Crystal	Symmetry	System	Theory	Lattice strain perpendicular to the (11-20) planes [%]
4H-SiC	P63mc	+2% biaxial strain in the (11-20) plane	PBEsol	-0.594